Computed values

r2SCAN meta-GGA gives CeCu2O3 in P63cm a mass density of 5.49 g/cc, an E_hull (compound itself excluded from the hull) of 161 meV/atom and an E_coh of 5.34 eV atom⁻¹. r2SCAN+rVV10 predicts that hexagonal strontium palladium arsenide SrPdAs in #194 has a mass density of 6.38 g/cc, an E_hull (compound itself excluded from the hull) of 6 meV/atom, an E_coh of 4.22 eV atom⁻¹ and a density of states at the Fermi level of 0.62 per eV per atom.